Simulation summary

Compound  Space group  System  Method  Remark  Result
UHf2O6  C2/m, #12  -  MACE-MPA-0 (machine-learned potential)  -  softest optical mode frequency at q = 0 (negative if unstable) 65.34 1/cm
MnIr3Al2  P4/mmm, #123  -  PBEsol  not the ground state  softest optical mode frequency at q = 0 (negative if unstable) 96.34 1/cm
Mn6CN2  P-31m  -  LDA  doubtful: it relaxed to a cell whose proportions differ from the given one's by over 8%  softest optical mode frequency at q = 0 (negative if unstable) 139.3 1/cm
HfZrCr4  P-3m1  -  MACE-MPA-0 (machine-learned potential)  -  softest optical mode frequency at q = 0 (negative if unstable) 82.21 1/cm
Pd3AgCu2Au2  R3m, #160  -  EAM (force field)  -  softest optical mode frequency at q = 0 (negative if unstable) 54.86 1/cm
HfTa4W5  P4/mmm, #123  -  PET-OMAD-S (machine-learned potential)  -  softest optical mode frequency at q = 0 (negative if unstable) 37.67 1/cm
K2CdSiS4  I-42m  -  PET-MAD-S 1.6 (machine-learned potential)  -  softest optical mode frequency at q = 0 (negative if unstable) 52.45 1/cm
Ti4Rh4Bi3As  P-43m, #215  -  SOGGA  -  softest optical mode frequency at q = 0 (negative if unstable) 76.26 1/cm; onset of the high-absorption region (α ≥ 10/μm) 1.563 eV; R(589 nm) 63.69 %; n at 589 nm 5.417; extinction coefficient κ (λ = 589 nm) 4.301; n at 193 nm 1.211
TaCuSi  P6_3/mmc, #194  -  HSE12s  -  softest optical mode frequency at q = 0 (negative if unstable) 124.2 1/cm
Co2MnPd  P4/nmm  -  r2SCAN  doubtful  softest optical mode frequency at q = 0 (negative if unstable) 88.26 1/cm
TiNb9  P4/mmm, #123  -  GFN1-xTB (tight binding)  -  softest optical mode frequency at q = 0 (negative if unstable) 47.06 1/cm
HfPd2In  P4/mmm, #123  -  HSE06  -  softest optical mode frequency at q = 0 (negative if unstable) 83.09 1/cm
Pb2SiTeSe3  P2_1/m, #11  -  PET-MAD-S 1.6 (machine-learned potential)  -  softest optical mode frequency at q = 0 (negative if unstable) -51.22 1/cm
Pb2SSe  -  sheet  PET-OMat-S (machine-learned potential)  -  softest optical mode frequency at q = 0 (negative if unstable) 32.33 1/cm
Co8Ge  I4/mmm, #139  -  PET-OMat-S (machine-learned potential)  -  softest optical mode frequency at q = 0 (negative if unstable) 143.3 1/cm
NaHg2GaO4  I-42m, #121  -  PBEsol  -  softest optical mode frequency at q = 0 (negative if unstable) 36.90 1/cm